Calculated properties

Crystal, Symmetry, System, Theory, Result, measured
Ti3Ru3GeSi2, P-62m, -, DFT-r2SCAN, density ρ 7.311 g/cm3; average nearest-neighbor distance 2.505 Å; unit-cell parameter a 6.427 Å; cell parameter along the c axis 3.654 Å; mean bond length between the Ti site and its 11 nearest neighbours 2.803 Å, -
BiN9, R-3, -, HSE06+D3, density ρ 3.803 g/cm3; average nearest-neighbor distance 1.275 Å; unit-cell parameter a 7.151 Å; cell parameter along the c axis 19.82 Å; mean bond length between the Bi site and its 3 nearest neighbours 2.294 Å, -
Lu2TiNbO7, Cm, -, DFT-r2SCAN, density ρ 6.144 g/cm3; average nearest-neighbor distance 1.946 Å; unit-cell parameter a 6.602 Å; cell length b 9.405 Å; cell parameter along the c axis 5.335 Å; lattice angle β of the conventional cell 100.5 degrees, -
ordered NiWS1.5Se2.5, P3m1, -, r2SCAN+rVV10, density ρ 7.111 g/cm3; average nearest-neighbor distance 2.395 Å; unit-cell parameter a 3.362 Å; cell parameter along the c axis 23.28 Å; mean bond length between the Ni site and its 6 nearest neighbours 2.326 Å, -
HfVNb2N2, Amm2, -, DFT-PBEsol, density ρ 9.408 g/cm3; average nearest-neighbor distance 2.045 Å; unit-cell parameter a 3.060 Å; cell length b 7.280 Å; cell parameter along the c axis 7.024 Å; mean bond length between the Nb site and its 3 nearest neighbours 2.152 Å, -
Mn4Ru2Pd2CoNi3, I4mm, -, DFT-PBEsol, density ρ 9.702 g/cm3; average nearest-neighbor distance 2.524 Å; unit-cell parameter a 3.780 Å; cell parameter along the c axis 20.84 Å; mean bond length between the Ru site and its 13 nearest neighbours 2.692 Å, -
V2Se5, Pmmn, -, r2SCAN+D3(BJ), density ρ 4.166 g/cm3; average nearest-neighbor distance 2.256 Å; unit-cell parameter a 4.446 Å; cell length b 14.59 Å; cell parameter along the c axis 6.106 Å; avg. 1NN shell distance (Se site) 2.390 Å, -
CaPd5AlGa, Cmcm, -, DFT-r2SCAN, density ρ 8.770 g/cm3; average nearest-neighbor distance 2.649 Å; unit-cell parameter a 5.847 Å; cell length b 14.79 Å; cell parameter along the c axis 5.858 Å, -
BaPt4Ag, F-43m, -, DFT-PBEsol, density ρ 15.13 g/cm3; average nearest-neighbor distance 2.859 Å; unit-cell parameter a 7.664 Å; mean bond length between the Ba site and its 16 nearest neighbours 3.213 Å, -
Cu2CdSnS2Se2, Pc, -, DFT-HSE06, density ρ 5.213 g/cm3; average nearest-neighbor distance 2.397 Å; unit-cell parameter a 6.898 Å; cell length b 8.131 Å; cell parameter along the c axis 8.115 Å; lattice angle β of the conventional cell 125.7 degrees, -
Na3GaTe4, I-42m, -, DFT-r2SCAN, density ρ 3.592 g/cm3; average nearest-neighbor distance 2.781 Å; unit-cell parameter a 6.186 Å; cell parameter along the c axis 15.69 Å; mean bond length between the Na site and its 4 nearest neighbours 3.060 Å, -
In4PAsBiSb, Pm, -, DFT-r2SCAN, density ρ 5.851 g/cm3; average nearest-neighbor distance 2.675 Å; unit-cell parameter a 7.741 Å; cell length b 4.473 Å; cell parameter along the c axis 14.91 Å; lattice angle β of the conventional cell 100.0 degrees, -
P8O9, R-3m, -, r2SCAN+D3(BJ), density ρ 3.038 g/cm3; average nearest-neighbor distance 2.045 Å; unit-cell parameter a 3.069 Å; cell parameter along the c axis 78.75 Å; avg. 1NN shell distance (O site) 2.116 Å, -
Ni2AuIn, P4/mmm, -, DFT-r2SCAN, density ρ 12.30 g/cm3; average nearest-neighbor distance 2.666 Å, -
Cs2K2CdAsP, R-3m, "R-3m ordered phase, 0% dissimilar pairs", DFT-HSE06, density ρ 3.115 g/cm3; average nearest-neighbor distance 3.097 Å; unit-cell parameter a 5.915 Å; cell parameter along the c axis 59.36 Å, -
Pb2CdS2Se, Immm, -, DFT-HSE06, density ρ 7.332 g/cm3; average nearest-neighbor distance 2.867 Å, -
HfSn2S6, C2/m, -, r2SCAN+D3(BJ), density ρ 4.904 g/cm3; average nearest-neighbor distance 2.550 Å; unit-cell parameter a 13.39 Å; cell length b 3.641 Å; cell parameter along the c axis 8.757 Å; lattice angle β of the conventional cell 105.3 degrees, -
Ta2VCo3, P63/mmc, -, DFT-r2SCAN, density ρ 12.62 g/cm3; average nearest-neighbor distance 2.485 Å; unit-cell parameter a 4.865 Å; cell parameter along the c axis 7.571 Å; mean bond length between the Co site and its 12 nearest neighbours 2.602 Å, -
Cr2P, Fm-3m, -, DFT-PBEsol, density ρ 5.743 g/cm3; average nearest-neighbor distance 2.331 Å; unit-cell parameter a 5.384 Å; mean bond length between the P site and its 6 nearest neighbours 2.331 Å, -
Sn6SiC, P3m1, -, DFT-r2SCAN, density ρ 5.516 g/cm3; average nearest-neighbor distance 2.524 Å; unit-cell parameter a 4.279 Å; cell parameter along the c axis 14.29 Å; avg. 1NN shell distance (Sn site) 2.680 Å, -
ScAg2Zn, Fm-3m, -, DFT-PBEsol, density ρ 7.978 g/cm3; average nearest-neighbor distance 2.804 Å; unit-cell parameter a 6.475 Å; mean bond length between the Ag site and its 8 nearest neighbours 2.804 Å, -
SiF4, C2/c, -, HSE06+D3, density ρ 2.296 g/cm3; average nearest-neighbor distance 1.564 Å; lattice angle β of the conventional cell 116.9 degrees; mean bond length between the Si site and its 4 nearest neighbours 1.564 Å, "SiF4 (cubic, I-43m): density 2.12 g/cm³"
NbZrW2C4, P2/m, -, DFT-r2SCAN, density ρ 11.19 g/cm3; average nearest-neighbor distance 2.206 Å; unit-cell parameter a 5.457 Å; cell length b 3.160 Å; cell parameter along the c axis 5.475 Å; lattice angle β of the conventional cell 109.5 degrees, -
TiWIr6, P-6m2, -, DFT-r2SCAN, density ρ 20.03 g/cm3; average nearest-neighbor distance 2.709 Å; unit-cell parameter a 5.487 Å; cell parameter along the c axis 4.404 Å; mean bond length between the W site and its 12 nearest neighbours 2.729 Å, -